{"compound": "Ge2H12B2N2", "space_group": "P21/c", "system": "at 4 GPa", "method": "r²SCAN+rVV10", "directional harmonic mean hole mass ⟨1/mh*⟩⁻¹ [mₑ]": 1.366}
{"compound": "Ni3AuIn2", "space_group": "P6/mmm", "method": "RPA@r²SCAN", "ΔEf [eV per atom]": -0.02}
{"compound": "PtSc2SnO6", "space_group": "R3", "method": "MACE-MPA-0 (machine-learned potential)", "elastic stiffness c11 [GPa]": -770.3, "elastic stiffness c12 [GPa]": 1142, "elastic stiffness c13 [GPa]": 124.2, "elastic stiffness c33 [GPa]": 203.0, "elastic stiffness c44 [GPa]": -3021}
{"compound": "RbReF6", "space_group": "R-3m", "method": "DFT (PBEsol)", "volume [Å3/atom]": 16.7}
{"compound": "Pb3SnTe4", "space_group": "Cmmm", "method": "MACE-MPA-0 (machine-learned potential)", "volume [Å3/atom]": 34.8}
{"compound": "Kr", "space_group": "P63/mmc", "observed": "Kr (solid, Fm-3m): band gap = 11.6 eV (single crystal)", "method": "MVS", "calculated bandgap [eV]": 9.01}
{"compound": "Zr2MoGe6", "space_group": "C222", "method": "DFT (r2SCAN)", "K0 [GPa]": 135}
{"compound": "CoNi12Cu3", "space_group": "P4/mmm", "method": "PBEsol+SOC", "calculated bandgap [eV]": 0.00}
{"compound": "C7H16F3NO3S", "space_group": "P-1", "method": "HSE06+D3", "calculated bandgap [eV]": 7.89}
{"compound": "LiCe2RuO6", "space_group": "C2/m", "method": "hybrid DFT (HSE06)", "net magnetic moment μ [Bohr magnetons per atom]": 0.10}
{"compound": "Zn3SSe2", "space_group": "P3m1", "method": "DFT (LDA)", "electron effective mass [mₑ]": 0.11}
{"compound": "Co3Rh5", "space_group": "P4/mmm", "system": "cell parameters taken from Co3Pd5", "method": "DFT (LDA)", "calculated bandgap [eV]": 0.00}
{"compound": "PoBiBr", "space_group": "P3m1", "method": "rev-vdW-DF2", "elastic stiffness c13 [GPa]": 16.69, "elastic stiffness c33 [GPa]": 31.87, "elastic stiffness c44 [GPa]": 13.97, "50th-percentile optical transition energy [eV]": 2.807, "Poisson's ratio (Hill)": 0.276}
{"compound": "Hg2Mn2STe3", "space_group": "Pmmm", "method": "DFT (PBEsol)", "ΔEf [eV per atom]": 0.02}
{"compound": "Pb2AlNbO6", "space_group": "Fm-3m", "method": "DFT (PBEsol)", "volume [Å3/atom]": 12.0}
{"compound": "Rb3TaS4", "space_group": "I-43m", "method": "rMGGAC", "calculated minimum direct band gap [eV]": 3.360}